RuNiSi2 (P4/mmm), at 3 GPa by PBEsol -> lowest optical phonon at the zone centre (negative if imaginary) 132.7 cm⁻¹
ordered CdSe0.5Te0.5 (P3m1, trigonal) by PBE+D3 -> lowest optical phonon at the zone centre (negative if imaginary) 28.92 cm⁻¹
ZrSi5C6 (P3m1, trigonal) by GFN1-xTB (tight binding) -> lowest optical phonon at the zone centre (negative if imaginary) 42.08 cm⁻¹
zirconia (ZrO2) (P42/nmc, tetragonal) by r2SCAN -> lowest optical phonon at the zone centre (negative if imaginary) 102.9 cm⁻¹, mean electronic relative permittivity 5.075, long-wavelength refractive index (mean over directions) 2.253, birefringence (extraordinary less ordinary index) -0.131 [lab value: electronic permittivity = 4.9 (tetragonal, average over directions); ZrO2 (phase not stated): size of the birefringence = 0.07; ZrO2 (tetragonal, P42/nmc): refractive index = 2.05 (film, visible region, approximate)]
Cu3Mn3BiSb2 (P3m1, trigonal) by SevenNet-0 (machine-learned potential) -> lowest optical phonon at the zone centre (negative if imaginary) 26.80 cm⁻¹
tin triphosphide (SnP3) (R-3m, rhombohedral) by PBE -> lowest optical phonon at the zone centre (negative if imaginary) 71.14 cm⁻¹
lanthanum silver oxysulfide (LaAgOS) (P3m1, trigonal) by PET-OMat-S (machine-learned potential) -> lowest optical phonon at the zone centre (negative if imaginary) 15.27 cm⁻¹
alpha-Ti (P63/mmc), +3.6% shear strain between [0001] and [1-100] by GFN1-xTB (tight binding) -> lowest optical phonon at the zone centre (negative if imaginary) 150.1 cm⁻¹